{"compound": "NiSi", "space_group": "Pnma, No. 62", "system": "Ca diffusion by exchange with a vacancy, substitutional on the Si site, paired with a Si vacancy, b < a < c setting", "method": "RPBE on r2SCAN geometries", "remark": "the same calculation in r2SCAN missed its lab check; an upper bound", "Q at fixed vacancy concentration [eV]": 0.74}
{"compound": "RuSi", "space_group": "Pm-3m, No. 221", "system": "vanadium diffusion by exchange with a vacancy, on the Ru sublattice, in a pair with one Ru vacancy", "method": "r2SCAN", "remark": "this method missed its lab check; an upper bound", "Q at fixed vacancy concentration [eV]": 3.53}
{"compound": "Ni3Si", "space_group": "Pm-3m, No. 221", "system": "W diffusion by exchange with a vacancy, on the Ni sublattice, in a pair with one Ni vacancy", "method": "r2SCAN", "remark": "this method missed its lab check; an upper bound", "Q at fixed vacancy concentration [eV]": 0.76}
{"compound": "TiSi2", "space_group": "Fddd", "system": "Ir migration by the vacancy mechanism, starting from Ir on Si's site and a vacancy of Si, whose lowest pair has Ir moved to Ti's site, axes a < b < c", "method": "optB86b-vdW on r2SCAN geometries", "remark": "the same calculation in r2SCAN missed its lab check", "Q at fixed vacancy concentration [eV]": 0.11}
{"compound": "RuAl", "space_group": "Pm-3m", "system": "Ge migration by the vacancy mechanism, starting from Ge on Ru's site and a vacancy of Ru, whose lowest pair has Ge moved to Al's site", "method": "RPBE on r2SCAN geometries", "remark": "the same calculation in r2SCAN missed its lab check; an upper bound", "Q at fixed vacancy concentration [eV]": 1.61}
{"compound": "TiN", "space_group": "Fm-3m, No. 225", "system": "Ca diffusion by exchange with a vacancy, on the Ti sublattice, in a pair with one Ti vacancy", "method": "r2SCAN", "remark": "this method missed its lab check", "Q at fixed vacancy concentration [eV]": 3.68}
{"compound": "Ta2AlC", "space_group": "P63/mmc, No. 194", "system": "Hf diffusion by exchange with a vacancy, begun from Hf on an Al site and an Al vacancy, lowest pair configuration with Hf relocated to an Ta site", "method": "optB86b-vdW on r2SCAN geometries", "remark": "the same calculation in r2SCAN missed its lab check", "Q at fixed vacancy concentration [eV]": 1.12}
{"compound": "TaSi2", "space_group": "P6222, No. 180", "system": "Re diffusion by exchange with a vacancy, on the Ta sublattice, in a pair with one Ta vacancy", "method": "optB86b-vdW on r2SCAN geometries", "remark": "the same calculation in r2SCAN missed its lab check; an upper bound", "Q at fixed vacancy concentration [eV]": 5.31}
{"compound": "NbB2", "space_group": "P6/mmm, No. 191", "system": "Si diffusion by exchange with a vacancy, on the Nb sublattice, in a pair with one Nb vacancy", "method": "PBEsol on r2SCAN geometries", "remark": "the same calculation in r2SCAN missed its lab check; a structure wasn't relaxed in its final electronic state; an upper bound", "Q at fixed vacancy concentration [eV]": 3.94}
{"compound": "Nb2N", "space_group": "P-31m", "system": "Pt migration by the vacancy mechanism, on Nb's site, paired with a vacancy of Nb", "method": "RPBE on r2SCAN geometries", "remark": "the same calculation in r2SCAN missed its lab check", "Q at fixed vacancy concentration [eV]": 2.68}
{"compound": "MoC", "space_group": "P-6m2, No. 187", "system": "Au diffusion by exchange with a vacancy, on the Mo sublattice, in a pair with one Mo vacancy", "method": "RPBE on r2SCAN geometries", "remark": "the same calculation in r2SCAN missed its lab check", "Q at fixed vacancy concentration [eV]": 2.47}
{"compound": "ScAl", "space_group": "Pm-3m, No. 221", "system": "Co diffusion by exchange with a vacancy, on the Al sublattice, in a pair with one Al vacancy", "method": "PBEsol on r2SCAN geometries", "remark": "the same calculation in r2SCAN missed its lab check; the whole cell distorts, so it may depend on the cell's size; an upper bound", "Q at fixed vacancy concentration [eV]": 2.38}
{"compound": "MoSi2", "space_group": "I4/mmm, No. 139", "system": "Cr diffusion by exchange with a vacancy, on the Mo sublattice, in a pair with one Mo vacancy", "method": "r2SCAN", "remark": "this method missed its lab check; may not be converged with the cell's size; an upper bound", "Q at fixed vacancy concentration [eV]": 6.34}
{"compound": "RuTi", "space_group": "Pm-3m", "system": "Ag migration by the vacancy mechanism, on Ti's site, paired with a vacancy of Ti", "method": "optB86b-vdW on r2SCAN geometries", "remark": "the same calculation in r2SCAN missed its lab check; may not be converged with the cell's size; an upper bound", "Q at fixed vacancy concentration [eV]": 2.98}
{"compound": "Ti2AlN", "space_group": "P63/mmc, No. 194", "system": "Sc diffusion by exchange with a vacancy, on the Al sublattice, in a pair with one Al vacancy", "method": "optB86b-vdW on r2SCAN geometries", "remark": "the same calculation in r2SCAN missed its lab check; an upper bound", "Q at fixed vacancy concentration [eV]": 0.77}
{"compound": "Mo2C", "space_group": "Pbcn, No. 60", "system": "Li diffusion by exchange with a vacancy, substituting for Mo, with an Mo vacancy partner, cell setting a < c < b", "method": "r2SCAN", "remark": "this method missed its lab check", "Q at fixed vacancy concentration [eV]": 2.61}
{"compound": "HfC", "space_group": "Fm-3m, No. 225", "system": "Ca diffusion by exchange with a vacancy, on the Hf sublattice, in a pair with one Hf vacancy", "method": "PBEsol on r2SCAN geometries", "remark": "the same calculation in r2SCAN missed its lab check; an upper bound; a lower path may be missing", "Q at fixed vacancy concentration [eV]": 3.57}
{"compound": "Ti2N", "space_group": "P42/mnm, No. 136", "system": "Bi diffusion by exchange with a vacancy, on the Ti sublattice, in a pair with one Ti vacancy", "method": "PBEsol on r2SCAN geometries", "remark": "the same calculation in r2SCAN missed its lab check", "Q at fixed vacancy concentration [eV]": 0.25}
{"compound": "NbN", "space_group": "P-6m2", "system": "Ga migration by the vacancy mechanism, on N's site, paired with a vacancy of N", "method": "RPBE on r2SCAN geometries", "remark": "the same calculation in r2SCAN missed its lab check", "Q at fixed vacancy concentration [eV]": 2.56}
{"compound": "IrAl", "space_group": "Pm-3m, No. 221", "system": "Hf diffusion by exchange with a vacancy, begun from Hf on an Ir site and an Ir vacancy, lowest pair configuration with Hf relocated to an Al site", "method": "optB86b-vdW on r2SCAN geometries", "remark": "the same calculation in r2SCAN missed its lab check; may not be converged with the cell's size; an upper bound", "Q at fixed vacancy concentration [eV]": 3.58}
{"compound": "OsAl", "space_group": "Pm-3m", "system": "Ru migration by the vacancy mechanism, on Os's site, paired with a vacancy of Os", "method": "optB86b-vdW on r2SCAN geometries", "remark": "the same calculation in r2SCAN missed its lab check; an upper bound", "Q at fixed vacancy concentration [eV]": 2.75}
{"compound": "IrSi", "space_group": "Pnma, No. 62", "system": "Sb diffusion by exchange with a vacancy, substitutional on the Si site, paired with a Si vacancy, b < a < c setting", "method": "PBEsol on r2SCAN geometries", "remark": "the same calculation in r2SCAN missed its lab check; an upper bound", "Q at fixed vacancy concentration [eV]": 1.12}
{"compound": "TiB2", "space_group": "P6/mmm", "system": "Mn migration by the vacancy mechanism, on Ti's site, paired with a vacancy of Ti", "method": "RPBE on r2SCAN geometries", "remark": "the same calculation in r2SCAN missed its lab check; may not be converged with the cell's size", "Q at fixed vacancy concentration [eV]": 5.05}
{"compound": "AuAl2", "space_group": "Fm-3m", "system": "Mg migration by the vacancy mechanism, on Al's site, paired with a vacancy of Al", "method": "r2SCAN", "remark": "this method missed its lab check", "Q at fixed vacancy concentration [eV]": 1.06}
{"compound": "MoP", "space_group": "P-6m2, No. 187", "system": "Ag diffusion by exchange with a vacancy, on the Mo sublattice, in a pair with one Mo vacancy", "method": "r2SCAN", "remark": "this method missed its lab check; a structure wasn't relaxed in its final electronic state", "Q at fixed vacancy concentration [eV]": 3.62}
{"compound": "NbSi2", "space_group": "P6222, No. 180", "system": "Ir diffusion by exchange with a vacancy, on the Nb sublattice, in a pair with one Nb vacancy", "method": "PBEsol on r2SCAN geometries", "remark": "the same calculation in r2SCAN missed its lab check; an upper bound", "Q at fixed vacancy concentration [eV]": 4.65}
{"compound": "TiSi", "space_group": "Pnma, No. 62", "system": "Mo diffusion by exchange with a vacancy, replacing titanium, paired with a titanium vacancy, with b < c < a", "method": "r2SCAN", "remark": "this method missed its lab check", "Q at fixed vacancy concentration [eV]": 3.62}
{"compound": "NbC", "space_group": "Fm-3m, No. 225", "system": "Ca diffusion by exchange with a vacancy, on the Nb sublattice, in a pair with one Nb vacancy", "method": "PBEsol on r2SCAN geometries", "remark": "the same calculation in r2SCAN missed its lab check; the ideal crystal is unstable in this method", "Q at fixed vacancy concentration [eV]": 5.37}
{"compound": "Ru2Al3", "space_group": "I4/mmm, No. 139", "system": "Co diffusion by exchange with a vacancy, on the Al sublattice, in a pair with one Al vacancy", "method": "RPBE on r2SCAN geometries", "remark": "the same calculation in r2SCAN missed its lab check; an upper bound", "Q at fixed vacancy concentration [eV]": 0.71}
{"compound": "ZrC", "space_group": "Fm-3m, No. 225", "system": "Sc diffusion by exchange with a vacancy, on the Zr sublattice, in a pair with one Zr vacancy", "method": "RPBE on r2SCAN geometries", "remark": "the same calculation in r2SCAN missed its lab check; a lower path may be missing", "Q at fixed vacancy concentration [eV]": 4.44}
{"compound": "Nb4N3", "space_group": "I4/mmm, No. 139", "system": "Ga diffusion by exchange with a vacancy, on the Nb sublattice, in a pair with one Nb vacancy", "method": "PBEsol on r2SCAN geometries", "remark": "the same calculation in r2SCAN missed its lab check", "Q at fixed vacancy concentration [eV]": 3.21}
{"compound": "NbAl3", "space_group": "I4/mmm, No. 139", "system": "Cd diffusion by exchange with a vacancy, on the Al sublattice, in a pair with one Al vacancy", "method": "PBEsol on r2SCAN geometries", "remark": "the same calculation in r2SCAN missed its lab check", "Q at fixed vacancy concentration [eV]": 1.02}